Be2HgTe5Zn2 in I-4m2, tetragonal was studied in r2SCAN+rVV10, where its density equals 6.05 g/cm3, its energy above the convex hull of competing phases equals 34 meV per atom and its cohesive energy E_c equals 2.82 eV per atom. Within r2SCAN+rVV10, CaZr3N4 in Pm-3m is found to have a density of 6.23 g/cm3, an energy above the convex hull of competing phases of 59 meV per atom, a cohesive energy E_c of 6.79 eV per atom and a density of states at the Fermi level of 0.20 per eV per atom. Within r2SCAN, Nb2Se in P4/nmm, tetragonal is found to have a density of 7.48 g/cm3, a cohesive energy E_c of 5.75 eV per atom and a density of states at the Fermi level of 0.653 per eV per atom. CaPt30Rh6Y11 in P-3m1, trigonal was studied in r2SCAN, where its density equals 15.24 g/cm3, its energy above the convex hull of competing phases equals 47 meV per atom, its cohesive energy E_c equals 6.15 eV per atom and its density of states at the Fermi level equals 0.75 per eV per atom.